crystal, space group, case, functional, remark, result, measured
MoPd₂, "Cmcm, No. 63", -, r2SCAN meta-GGA, -, electron-phonon coupling parameter 0.288; electron mean free path at 300 K 8.289 nm, -
GeTi₃, "Cmcm, No. 63", -, r2SCAN meta-GGA, -, electron-phonon coupling parameter 0.406; electron mean free path at 300 K 3.792 nm, -
Ca2Al2In, Immm, on the lattice of Ca2Zn2In, DFT (PBEsol), -, electron-phonon coupling parameter 0.560; electron mean free path at 300 K 5.155 nm, -
C₂TaTi, "Pmmn, No. 59", -, DFT (PBEsol), -, electron-phonon coupling parameter 0.480; electron mean free path at 300 K 7.168 nm, -
Mo₂TaZr, "Fm3̄m, No. 225", -, r2SCAN meta-GGA, -, electron-phonon coupling parameter 0.769; electron mean free path at 300 K 4.601 nm, -
RuRh3, Pmmm, -, r2SCAN meta-GGA, -, electron-phonon coupling parameter 0.465; electron mean free path at 300 K 6.095 nm, -
Be, P63/mmc, +1.8% shear strain between [0001] and [11-20], r2SCAN meta-GGA, -, electron-phonon coupling parameter 0.177; electron mean free path at 300 K 62.67 nm, unstrained Be (P63/mmc): electron–phonon coupling constant = 0.24 (recommended thermodynamic lambda)
AgCuZn₂, "Pmmn, No. 59", lattice fixed to that of PdCuZn₂, r2SCAN meta-GGA, -, electron-phonon coupling parameter 0.309; electron mean free path at 300 K 19.30 nm, -
Si₂Ta₂VZr, "Cm, No. 8", -, r2SCAN meta-GGA, -, electron-phonon coupling parameter 0.527; electron mean free path at 300 K 3.077 nm, -
ScAuGe, P63mc, -1% uniaxial strain along [11-20], DFT (PBEsol), doubtful, electron-phonon coupling parameter 0.329; electron mean free path at 300 K 51.89 nm, -
CuRu₂, "I4/mmm, No. 139", -, DFT (PBEsol), doubtful, electron-phonon coupling parameter 0.279, -
AgCaPd, "Imma, No. 74", -, r2SCAN meta-GGA, -, electron-phonon coupling parameter 0.151; electron mean free path at 300 K 21.99 nm, -
CHf₂N₃Ti₂, "Imm2, No. 44", lattice fixed to that of Ti₂Nb₂CN₃, r2SCAN meta-GGA, -, electron-phonon coupling parameter 0.518; electron mean free path at 300 K 5.933 nm, -
Mg2Sc6O, Fm-3m, -, r2SCAN meta-GGA, -, electron-phonon coupling parameter 0.467; electron mean free path at 300 K 3.054 nm, -
MoTi, "Amm2, No. 38", -, r2SCAN meta-GGA, -, electron-phonon coupling parameter 0.567; electron mean free path at 300 K 3.585 nm, -
CaRuZn, "Imma, No. 74", -, r2SCAN meta-GGA, -, electron-phonon coupling parameter 0.599; electron mean free path at 300 K 4.123 nm, -
TiVW2N4, Amm2, -, r2SCAN meta-GGA, -, electron-phonon coupling parameter 0.225; electron mean free path at 300 K 9.512 nm, -
ZrTi2Si6, C222, -, r2SCAN meta-GGA, -, electron-phonon coupling parameter 0.396; electron mean free path at 300 K 7.793 nm, -
Mo₃Nb, "Fm3̄m, No. 225", -, r2SCAN meta-GGA, -, electron-phonon coupling parameter 0.356; electron mean free path at 300 K 13.68 nm, -
AgRh₃, "Cmmm, No. 65", -, r2SCAN meta-GGA, -, electron-phonon coupling parameter 0.543; electron mean free path at 300 K 3.378 nm, -
BaSi, "Pnma, No. 62", -, r2SCAN meta-GGA, doubtful, electron-phonon coupling parameter 0.135; electron mean free path at 300 K 12.91 nm, -
MgPdRhZn, "F4̄3m, No. 216", -, r2SCAN meta-GGA, -, electron-phonon coupling parameter 0.126; electron mean free path at 300 K 32.20 nm, -
Hf₂RhZr, "P4/mmm, No. 123", -, DFT (PBEsol), doubtful, electron-phonon coupling parameter 0.743, -
Ti2Al5, C2/m, -, r2SCAN meta-GGA, -, electron-phonon coupling parameter 0.305; electron mean free path at 300 K 5.935 nm, -